First-principles data

When Ni2In-type Cu2In is calculated with DFT-LDA, the N(E) within ~0.2 eV of E_F is 0.220 states/eV per atom.
When MnNiAs2 in P-3m1, No. 164 (-2.4% equibiaxial strain in (0001)) is calculated with DFT (PBE) (remark: not the ground state), the N(E) within ~0.2 eV of E_F is 0.537 states/eV per atom, the ⟨v_F⟩ is 4.856 10⁵ m/s, the spin polarisation in the vicinity of the Fermi level is -24.13 %, the max. atomic spin moment m_s is 2.418 μB and the average in-plane stress (tensile positive) is -3.393 GPa.
When SrNi2BiP in I4mm, No. 107 is calculated with DFT-LDA, the N(E) within ~0.2 eV of E_F is 0.806 states/eV per atom.
We ran r2SCAN meta-GGA on ReWSe4 in P-6m2, No. 187 and found that its N(E) within ~0.2 eV of E_F is 0.367 states/eV per atom, its spin polarisation in the vicinity of the Fermi level is 74.87 % and its max. atomic spin moment m_s is 0.884 μB.
We ran DFT (PBE) on FeTe2 in P-3m1 (remark: not the ground state) and found that its N(E) within ~0.2 eV of E_F is 1.141 states/eV per atom, its ⟨v_F⟩ is 2.468 10⁵ m/s, its spin polarisation in the vicinity of the Fermi level is -66.45 % and its max. atomic spin moment m_s is 1.214 μB.
When ordered NiSi0.25Ge0.75 in Pm, No. 6 (-1.6% equibiaxial strain in (100)) is calculated with DFT (PBEsol), the N(E) within ~0.2 eV of E_F is 0.264 states/eV per atom, the strain energy E_s is 5.319 meV per atom and the average in-plane stress (tensile positive) is -3.651 GPa.
When CoNiSi4 in R-3m, No. 166 is calculated with DFT (PBE), the N(E) within ~0.2 eV of E_F is 0.195 states/eV per atom.
We ran LDA (VWN) on a two-dimensional crystal of MnTe (keeping the CuTe lattice) and found that its N(E) within ~0.2 eV of E_F is 0.862 states/eV per atom, its spin polarisation in the vicinity of the Fermi level is 54.05 % and its max. atomic spin moment m_s is 1.504 μB.
We ran DFT-LDA on Sb in Pm-3m, No. 221 (remark: doubtful) and found that its N(E) within ~0.2 eV of E_F is 0.489 states/eV per atom and its total energy with respect to the R-3m structure is 60.63 meV per atom.
We ran DFT-LDA on TiSiP2I2 in Pm, No. 6 (pressure: 1 GPa) and found that its N(E) within ~0.2 eV of E_F is 0.317 states/eV per atom.
We ran DFT (PBE) on ordered MoAs0.5P0.5 in P-6m2, No. 187 and found that its N(E) within ~0.2 eV of E_F is 0.433 states/eV per atom and its ⟨v_F⟩ is 5.690 10⁵ m/s.
When W3Mo3B2P2 in Amm2, No. 38 (-1% equibiaxial strain in (001)) is calculated with DFT (PBEsol), the N(E) within ~0.2 eV of E_F is 0.544 states/eV per atom, the strain energy E_s is 3.496 meV per atom and the average in-plane stress (tensile positive) is -4.492 GPa.
We ran DFT (PBE) on W2CoB2 in Immm, No. 71 (-1% [100] uniaxial strain) and found that its N(E) within ~0.2 eV of E_F is 0.476 states/eV per atom.
We ran r2SCAN+rVV10 on delta′-Ti2N (+3% equibiaxial strain in (001)) and found that its N(E) within ~0.2 eV of E_F is 0.515 states/eV per atom.
We ran DFT (PBE) on PtPd2NiGe4 in Pm, No. 6 (-4.5% equibiaxial strain in (001)) and found that its N(E) within ~0.2 eV of E_F is 0.377 states/eV per atom, its strain energy E_s is 40.07 meV per atom and its average in-plane stress (tensile positive) is -8.969 GPa.
We ran r2SCAN+rVV10 on VN in P63/mmc (+1.5% biaxial strain in the (0001) plane) and found that its N(E) within ~0.2 eV of E_F is 0.415 states/eV per atom.
We ran r2SCAN meta-GGA on Pt5PdGe2Si in Amm2, No. 38 (+3% [010] uniaxial strain) and found that its N(E) within ~0.2 eV of E_F is 0.208 states/eV per atom, its strain energy E_s is 4.680 meV per atom and its stress along the uniaxial loading direction (positive for tension) is 3.443 GPa.
When Se in Pmma, No. 51 ((100) biaxial strain, ε_∥ = +2.4%, ε_⊥ = 0) is calculated with vdW-DF2, the N(E) within ~0.2 eV of E_F is 0.720 states/eV per atom, the strain energy E_s is 9.172 meV per atom and the average in-plane stress (tensile positive) is 2.131 GPa.
When Co6PtNi in P4/mmm, No. 123 is calculated with vdW-DF-cx, the N(E) within ~0.2 eV of E_F is 1.133 states/eV per atom, the spin polarisation in the vicinity of the Fermi level is -68.74 % and the max. atomic spin moment m_s is 1.682 μB.
When ordered Sn0.5Ge0.5 in P63mc, No. 186 is calculated with DFT (PBEsol), the N(E) within ~0.2 eV of E_F is 0.039 states/eV per atom.
When AgNi2Al3 in P2/m, No. 10 is calculated with DFT (PBEsol), the N(E) within ~0.2 eV of E_F is 0.308 states/eV per atom.
We ran r2SCAN meta-GGA on rock-salt PdH ((001) biaxial strain, ε_∥ = +1.6%, ε_⊥ = 0) and found that its N(E) within ~0.2 eV of E_F is 0.236 states/eV per atom, its ⟨v_F⟩ is 7.735 10⁵ m/s, its strain energy E_s is 4.864 meV per atom and its average in-plane stress (tensile positive) is 5.628 GPa.
When InB3N4 in Pmm2, No. 25 is calculated with PBE+D3(BJ), the N(E) within ~0.2 eV of E_F is 0.123 states/eV per atom.
We ran DFT (PBE) on HfTa4C5 in R-3m, No. 166 (-1% equibiaxial strain in (0001)) and found that its N(E) within ~0.2 eV of E_F is 0.275 states/eV per atom.
We ran DFT (PBEsol) on B20 MnSi in P213 (-1% biaxial strain in the (001) plane) and found that its N(E) within ~0.2 eV of E_F is 0.664 states/eV per atom, its spin polarisation in the vicinity of the Fermi level is -42.84 % and its max. atomic spin moment m_s is 0.949 μB. Experiment gives unstrained MnSi (cubic B20, P213) an ordered moment of 0.4 μB (for Mn, helimagnetic ordered state).
When MgCdCu2O4 in Pm is calculated with r2SCAN+rVV10, the N(E) within ~0.2 eV of E_F is 0.329 states/eV per atom, the spin polarisation in the vicinity of the Fermi level is -99.78 % and the max. atomic spin moment m_s is 0.673 μB.
When MoWCrN3 in P3m1, No. 156 is calculated with LDA (VWN), the N(E) within ~0.2 eV of E_F is 0.691 states/eV per atom.
We ran DFT (PBE) on Ni3Cu3Sn2 in R-3m (at 8 GPa) and found that its N(E) within ~0.2 eV of E_F is 0.406 states/eV per atom.
We ran DFT-LDA on a two-dimensional crystal of NbSSe (keeping the MoSSe lattice) and found that its N(E) within ~0.2 eV of E_F is 0.919 states/eV per atom.
When ordered Hf0.75Ti0.25N in Cmmm, No. 65 is calculated with r2SCAN+D3(BJ)-ATM, the N(E) within ~0.2 eV of E_F is 0.372 states/eV per atom, the Voigt–Reuss–Hill shear modulus is 174.2 GPa, the E_VRH is 432.8 GPa, the VRH Poisson's ratio is 0.243, the longitudinal wave speed c_L in a polycrystal is 6.539 km/s and the speed of sound (shear waves, polycrystal) is 3.812 km/s.
We ran DFT-LDA on Ti4Si3Ge in P2/m and found that its N(E) within ~0.2 eV of E_F is 0.546 states/eV per atom.
We ran DFT (PBEsol) on Ba2FeTaO6 in P4/mmm, No. 123 and found that its N(E) within ~0.2 eV of E_F is 0.245 states/eV per atom, its spin polarisation in the vicinity of the Fermi level is -49.99 % and its max. atomic spin moment m_s is 3.298 μB.